DFT results

Crystal; System; Theory; Remark; Result
the gas-phase oxidative addition MoI4 + CH3OH → MoH(CH3O)I4; -; ωB97X-D3(BJ); -; "reaction entropy at 298 K and 1 bar -152.4 J/(mol K); zero-point contribution to the reaction enthalpy -5.0 kJ/mol"
exchange reaction HfCl4(g) + SiF4(g) → HfCl3F(g) + SiClF3(g); -; ωB97X-D3(BJ); -; "reaction entropy at 298 K and 1 bar 25.7 J/(mol K); zero-point contribution to the reaction enthalpy -1.4 kJ/mol"
gas-phase reaction Al(CH3)3 + SiH3OH → Al(OSiH3)(CH3)2 + CH4; "second reactant: a molecular model of a lone silanol, in its smallest model; surface modeled: silica"; ωB97X-D3(BJ); -; reaction entropy at 298 K and 1 bar -14.4 J/(mol K)
gas-phase silylation Ni(tmeda)Cl2 + SiH4 → Ni(tmeda)(SiH3)Cl + HCl; tmeda: tetramethylethylenediamine; ωB97X-D3(BJ); -; "reaction entropy at 298 K and 1 bar -15.1 J/(mol K); zero-point contribution to the reaction enthalpy 0.0 kJ/mol"
gas-phase reaction RuO4 + Si(OSiH3)3 → RuO3 + Si(O)(OSiH3)3; "second reactant: a molecular model of an E′ centre, which is a threefold Si with an unpaired electron; surface modeled: silica"; ωB97X-D3(BJ); the pair has a much lower bound form, so the molecule may stay on the site instead; reaction entropy at 298 K and 1 bar 30.7 J/(mol K)
gas-phase protolysis Ti(N(CH3)2)3Cp + HI → Ti(N(CH3)2)2CpI + HN(CH3)2; -; ωB97X-D3(BJ); -; "reaction entropy at 298 K and 1 bar 16.5 J/(mol K); zero-point contribution to the reaction enthalpy 18.9 kJ/mol"
Mo(OH)2Cl3 + H2O → Mo(OH)3Cl2 + HCl (gas-phase protonolysis); -; ωB97X-D3(BJ); -; "reaction entropy at 298 K and 1 bar -8.2 J/(mol K); zero-point contribution to the reaction enthalpy -5.2 kJ/mol"
the gas-phase reaction Hf(CH3O)(MeCp)2(CH3) + cyclo[OSiH2OSiH2OSiH2] → Hf(OSiH2OSiH2OSiH2(cyclo[C(CH3)CHCHCHCH]))(CH3O)(MeCp)(CH3); "second reactant: a molecular model of a siloxane ring of three Si; surface modeled: silica"; ωB97X-D3(BJ); -; "reaction entropy at 298 K and 1 bar -150.1 J/(mol K); zero-point contribution to the reaction enthalpy -3.0 kJ/mol"
the gas-phase protolysis AlH(CH3)2 + HBr → Al(CH3)2Br + H2; -; ωB97X-D3(BJ); -; "reaction entropy at 298 K and 1 bar -25.6 J/(mol K); zero-point contribution to the reaction enthalpy -2.4 kJ/mol"
exchange reaction MoH(O)2Cl(g) + AlH3(g) → MoH2(O)2(g) + AlH2Cl(g); -; ωB97X-D3(BJ); -; "reaction entropy at 298 K and 1 bar 5.9 J/(mol K); zero-point contribution to the reaction enthalpy 3.7 kJ/mol"
gas-phase protolysis MoHCp(CO)3 + HCl → MoCpCl(CO)3 + H2; -; ωB97X-D3(BJ); -; "reaction entropy at 298 K and 1 bar -26.4 J/(mol K); zero-point contribution to the reaction enthalpy -7.1 kJ/mol"
reaction of CuI with SiHCl3 to form Cu(SiCl3) and HI in the gas phase; -; ωB97X-D3(BJ); -; "reaction entropy at 298 K and 1 bar -2.6 J/(mol K); zero-point contribution to the reaction enthalpy -9.0 kJ/mol"
exchange reaction Ti(CH3)Br3(g) + Al(CH3)3(g) → Ti(CH3)2Br2(g) + Al(CH3)2Br(g); -; ωB97X-D3(BJ); -; "reaction entropy at 298 K and 1 bar 17.3 J/(mol K); zero-point contribution to the reaction enthalpy -1.4 kJ/mol"
abstraction reaction OH + V(N(CH3)2)4 → V(CH3NCH2)(N(CH3)2)3 + H2O (gas phase); -; ωB97X-D3(BJ); a ground state's spin is unsure; "reaction entropy at 298 K and 1 bar 34.3 J/(mol K); zero-point contribution to the reaction enthalpy -1.0 kJ/mol"
gas-phase oxidative addition MoHCp(CO)2 + CH3OH → MoH2(CH3O)Cp(CO)2; -; ωB97X-D3(BJ); a species has a lower, rearranged form; "reaction entropy at 298 K and 1 bar -171.2 J/(mol K); zero-point contribution to the reaction enthalpy -2.7 kJ/mol"
the gas-phase oxidative addition Rh(hfac)(CO) + H2O → RhH(hfac)(OH)(CO); hfac: hexafluoroacetylacetonate; ωB97X-D3(BJ); a species has a lower, rearranged form; "reaction entropy at 298 K and 1 bar -153.5 J/(mol K); zero-point contribution to the reaction enthalpy 4.9 kJ/mol"
gas-phase reaction CoCl2 + (CH3)2NNH2 → Co(CH3N(CH3)NH)Cl + HCl; -; ωB97X-D3(BJ); -; "reaction entropy at 298 K and 1 bar 0.0 J/(mol K); zero-point contribution to the reaction enthalpy -15.7 kJ/mol"
the gas-phase ligand exchange AlF3 + GeH4 → AlHF2 + GeH3F; -; ωB97X-D3(BJ); -; "reaction entropy at 298 K and 1 bar 21.8 J/(mol K); zero-point contribution to the reaction enthalpy -0.7 kJ/mol"
gas-phase protolysis Ru(acac)2(CO)2 + H2O2 → Ru(acac)(OOH)(CO)2 + Hacac; Hacac: acetylacetone (enol), acac: acetylacetonate; ωB97X-D3(BJ); -; "reaction entropy at 298 K and 1 bar 27.9 J/(mol K); zero-point contribution to the reaction enthalpy 1.7 kJ/mol"
oxidative addition reaction IrCl3 + SiH2Cl2 → IrH(SiHCl2)Cl3 in the gas phase; -; ωB97X-D3(BJ); "a species has a lower, rearranged form; a species is a high-lying triplet, not what would really form"; "reaction entropy at 298 K and 1 bar -166.8 J/(mol K); zero-point contribution to the reaction enthalpy 4.5 kJ/mol"
the gas-phase protolysis MoOCl4 + CH3C(O)OH → MoO(CH3C(O)O)Cl3 + HCl; -; ωB97X-D3(BJ); -; "reaction entropy at 298 K and 1 bar -24.6 J/(mol K); zero-point contribution to the reaction enthalpy -12.2 kJ/mol"
gas-phase protolysis Mo((CH3)3CN)2(N(CH3)2)2 + CH3CH(CH3)OH → Mo(CH3CH(CH3)O)((CH3)3CN)2(N(CH3)2) + HN(CH3)2; -; ωB97X-D3(BJ); -; "reaction entropy at 298 K and 1 bar -26.0 J/(mol K); zero-point contribution to the reaction enthalpy 4.1 kJ/mol"
the gas-phase abstraction Cu(P(CH3)3)(acac) + OH → Cu(CH3C(O)CHC(CH2)O)(P(CH3)3) + H2O; acac: acetylacetonate; ωB97X-D3(BJ); -; "reaction entropy at 298 K and 1 bar 7.4 J/(mol K); zero-point contribution to the reaction enthalpy -1.7 kJ/mol"
the gas-phase ligand exchange Ti(CH3)3Br + Al(CH3)3 → Ti(CH3)4 + Al(CH3)2Br; -; ωB97X-D3(BJ); -; "reaction entropy at 298 K and 1 bar -1.1 J/(mol K); zero-point contribution to the reaction enthalpy -2.6 kJ/mol"